According to DFT-r2SCAN, a Zn atom (bonded to 4 O; 2.74 Å from the defect) at interstitial H (charge -1; as H on metal; nearest metals Zn at 1.6 Å, Zn at 2.4 Å, Zn at 2.4 Å, Zn at 2.7 Å and Zn at 3.2 Å) in amorphous InZnO_x (In/Zn = 1/3) (remark: such values missed their lab check; a learned potential made the glass; usually not the lowest form at this charge; includes a lasting rearrangement of the glass) has a zinc-67 quadrupolar coupling C_Q of 21.5 MHz and a quadrupolar asymmetry parameter ηQ of 0.69.
According to HISS, the arsenic vacancy with an added fluorine atom near the interface of Al2O3 deposited on cation-terminated In0.5Ga0.5As(001) (2.0 Å into the In0.5Ga0.5As from interface 1, the upper cation-terminated (001) face of In0.5Ga0.5As against Al2O3) (remark: one site in one model; the same calculation in HSE06 missed its lab check) has a +2/0 CTL relative to the In0.5Ga0.5As VBM of 0.35 eV.
At the DFT-r2SCAN level, an O atom (bonded to 1 Ga and 2 Zn; 2.98 Å from the defect) at an O vacancy (charge 0; the missing O was bonded to 1 In and 2 Zn; nearest metals Zn at 1.6 Å, Zn at 1.7 Å, In at 1.8 Å, Zn at 2.8 Å and In at 3.0 Å) in a-In–Ga–Zn–O with cation ratio In:Ga:Zn = 1:1:4 (remark: such values missed their lab check; a learned potential made the glass) shows a ¹⁷O C_Q of 4.38 MHz and a quadrupolar asymmetry parameter ηQ of 0.54.
At the HSE06 on r2SCAN geometries level, silver interstitial at the Te-core 30-degree Shockley partial in cubic CdTe (F-43m) (Burgers vector 1/6⟨112⟩, line along ⟨110⟩, glide plane (111), lowest core structure found, one defect per 18.5 Å of line) (remark: not checked against measurements) shows a stable q (core site, EF 57% of the way from VBM to CBM) of 1 e and a lowest-formation-energy charge state in the bulk crystal, EF − EV = 57% of Eg of 1 e.
According to DFT-r2SCAN, a Zn atom (bonded to 5 O; 3.99 Å from the defect) at an O vacancy (charge +2; the missing O was bonded to 4 Ga; nearest metals Ga at 2.0 Å, Ga at 2.1 Å, Ga at 2.3 Å, Ga at 2.4 Å and Ga at 3.6 Å) in amorphous GaZnO_x (Ga/Zn = 5/1) (remark: such values missed their lab check; a learned potential made the glass) has a zinc-67 quadrupolar coupling C_Q of 29.3 MHz and a quadrupolar asymmetry parameter ηQ of 0.46.
According to DFT-HSE06, the (O_i–Sn_Hf) defect complex in baddeleyite-type HfO2 (charge -1, spin 1/2, about C1 symmetry, nucleus: O with 3 Hf at 2.04 to 2.14 Å, 2.5 Å from the atom with the most spin) (remark: this charge is never the stable one) has an a_iso(¹⁷O) of -8.79 MHz, an anisotropic ¹⁷O hyperfine coupling constant b (A∥ = a + 2b) of -6.23 MHz, a CQ(¹⁷O) of 1.06 MHz, an electric field gradient asymmetry parameter of 0.78, an integrated spin magnetization in the atom's Voronoi volume of 0.034 electrons and a s-orbital spin population in the atom's PAW sphere of 0.001 electrons.
At the DFT-r2SCAN level, an In atom (bonded to 5 O; 2.58 Å from the defect) at interstitial H (charge +1; as a hydroxyl; nearest metals In at 2.6 Å, In at 2.7 Å, In at 2.8 Å, In at 2.9 Å and In at 3.1 Å) in amorphous In-Zn oxide (In:Zn = 5:1) (remark: such values missed their lab check, which had only other elements; a learned potential made the glass) shows a C_Q (e²qQ/h) of ¹¹⁵In of -201 MHz and a quadrupolar asymmetry parameter ηQ of 0.55.
At the r2SCAN+rVV10 level, the reaction H* + H* → H2(g) (recombinative desorption) at two bonded surface atoms (Ga-H and As-H) on otherwise clean GaAs(110), strained by +1.5% in its plane (1.39 nm² cell) shows a ZPE correction to the barrier of -0.08 eV and a ZPE(separated products) − ZPE(initial state) of -0.12 eV.
According to PBEsol ΔSCF on r2SCAN+rVV10 geometries, an N atom (in NO; bonded to O, and to 2 Si of the surface) of reacted NO (inserted into a surface Si-Si bond) on Si(100)-(2×1), with one H on each dimer atom (coverage 0.85 per nm²) (remark: its lab check passed, but had no case like this; other products may be lower; less sure, as electrons probably drifted into a level that the hole pulls down) has a BE(N 1s) relative to E_vac of the surface prior to adsorption (single-line experimental calibration) of 403.84 eV.
At the HSE06 on r2SCAN geometries level, an O atom (bonded to 1 In and 3 Ga; to 3 Ga without the defect; 3.57 Å from the defect) at an O vacancy (charge 0; the missing O was bonded to 1 In, 1 Ga and 1 Zn; nearest metals Zn at 2.1 Å, In at 2.3 Å, Ga at 2.5 Å, Ga at 2.6 Å and Zn at 3.2 Å) in a-In–Ga–Zn–O with cation ratio In:Ga:Zn = 3:2:1 (remark: such values missed their lab check; a learned potential made the glass) shows a ¹⁷O C_Q of 4.23 MHz.
At the RPBE on r2SCAN geometries level, Be diffusion via vacancies in cubic RuAl (Pm-3m) (on Al's site, paired with a vacancy of Al) (remark: the same calculation in r2SCAN missed its lab check; an upper bound; the vacancy wasn't relaxed in its final electronic state) shows an Ea for diffusion at constant cv of 2.75 eV.
According to r2SCAN ΔSCF on r2SCAN+rVV10 geometries, a surface Ru atom (bonded to 9 Ru, and to Al of the adsorbate; level with the adsorbate-free surface's top heavy atom; one of 3 alike) beside the adsorbed product of the step AlMe2* → AlMe* + Me* (earlier: AlMe3 monomer dissociates at its bond to Me) on uncovered (0001) face of ruthenium (coverage 0.99 per nm²) (remark: its lab check passed, but had no case like this; one Me had left the Al atom beforehand, which the equation doesn't show; the product may have lower forms) has a Ru 3d5/2 core-level binding energy relative to EF (calibrated against one experimental peak) of 279.62 eV, a Ru 3d5/2 relative binding energy (substrate line set to zero) of -0.38 eV, a Ru 3d5/2 CLS in the initial-state approximation, relative to the substrate peak of -0.37 eV and a final-state contribution to the Ru 3d5/2 core-level shift relative to the substrate peak of -0.01 eV.